Simulation summary

Formula & System & Functional & Remark & Result \\
\hline
a free-standing (111) film of 5 cation layers cut from monoclinic (P21/c) ZrO2 & at +1.5% biaxial strain, bare & one-shot HSE06 on r2SCAN+rVV10 orbitals and geometries & this method missed its lab check; the k-mesh can miss a band edge & ionisation energy (from the bulk band edge, mean of both faces) 7.81 eV \\
t-Hf0.5Zr0.5O2 (001) slab in vacuum (P42/nmc, 6 cation layers) & Miller indices referred to a 3.6 × 3.6 × 5.2 Å cell, alternating Hf and Zr planes, 1 O adsorbed as peroxide per 26 Å² cell on each surface & r2SCAN+rVV10 & the same calculation in HSE06 missed its lab check; the k-mesh can miss a band edge & ionisation energy (from the bulk band edge, mean of both faces) 8.20 eV \\
freestanding anatase-phase (I41/amd) TiO2 nanosheet with (001) faces and 6 cation layers & (2×2) surface cell of 57 Å², 1 NH3 adsorbed per side & r2SCAN+rVV10 & the same calculation in HSE06 missed its lab check; sensitive to the arrangement of H; the k-mesh can miss a band edge & ionisation energy (from the bulk band edge, mean of both faces) 8.10 eV \\
polar o-phase (Pca21) HfO2 (101) film with 8 layers of metal ions and vacuum on both sides & polar axis c, with 1 × (3 O replaced by 2 N) on each face per 36 Å² cell, faces named by its polarization as cut & r2SCAN+rVV10 & not checked against measurements; the film left that phase as it relaxed, and what it became depends on the search; the k-mesh can miss a band edge & ionisation energy (polarization's positive face) 5.40 eV; ionisation energy (polarization's negative face) 5.39 eV; electron affinity (polarization's positive face) 1.38 eV; electron affinity (polarization's negative face) 1.37 eV; calculated band gap (counting any surface states) 4.01 eV \\
a free-standing (100) film of 6 cation layers cut from θ (C2/m) Al2O3 & indexed on a 11.8 × 2.9 × 5.6 Å cell, bare & HSE06 on r2SCAN+rVV10 geometries & not checked against measurements; the k-mesh can miss a band edge & ionisation energy (mean of both faces) 7.90 eV; electron affinity (mean of both faces) 1.73 eV; calculated band gap (counting any surface states) 6.17 eV \\
free-standing fluorite-type CeO2 (Fm-3m) nanosheet with (111) faces and 4 cation layers & uncovered surfaces & r2SCAN+rVV10 & the same calculation in HSE06 missed its lab check; the k-mesh can miss a band edge & ionisation energy (from the bulk band edge, mean of both faces) 6.67 eV \\
free-standing SnO2(101) thin film (rutile, P42/mnm, 10 cation layers) & uncovered surfaces & one-shot HSE06 on r2SCAN+rVV10 orbitals and geometries & this method missed its lab check; the k-mesh can miss a band edge & ionisation energy (from the bulk band edge, mean of both faces) 8.66 eV \\
vacuum-separated HfO2 (-111) slab containing 6 cation layers and constructed from the monoclinic structure (space group P21/c) & bare slab, 2 Sc_Hf + 1 V_O per 44 Å² cell, Sc in the 2nd cation layer & one-shot HSE06 on r2SCAN+rVV10 orbitals and geometries & not checked against measurements; the k-mesh can miss a band edge & ionisation energy (face near the dopants) 7.63 eV; ionisation energy (far face) 7.60 eV; electron affinity (face near the dopants) 2.74 eV; electron affinity (far face) 2.72 eV; calculated band gap (counting any surface states) 4.88 eV \\
free-standing wz-GaN(10-10) (bulk space group P6_3mc, thickness of 2 cation layers) & uncovered surfaces & one-shot HSE06 on r2SCAN+rVV10 orbitals and geometries & not checked against measurements; the film left that phase as it relaxed, and what it became depends on the search; the k-mesh can miss a band edge & ionisation energy (mean of both faces) 6.54 eV; electron affinity (mean of both faces) 3.14 eV; calculated band gap (counting any surface states) 3.40 eV \\
a free-standing (110) film of 10 cation layers cut from rock salt (Fm-3m) MgO & at -2% biaxial strain, bare & r2SCAN+rVV10 & the same calculation in HSE06 missed its lab check; the k-mesh can miss a band edge & ionisation energy (from the bulk band edge, mean of both faces) 5.66 eV \\
free-standing wz-AlN(10-10) (bulk space group P6_3mc, thickness of 6 cation layers) & uncovered surfaces & HSE06 on r2SCAN+rVV10 geometries & not checked against measurements; the k-mesh can miss a band edge & ionisation energy (mean of both faces) 6.33 eV; electron affinity (mean of both faces) 2.36 eV; calculated band gap (counting any surface states) 3.97 eV \\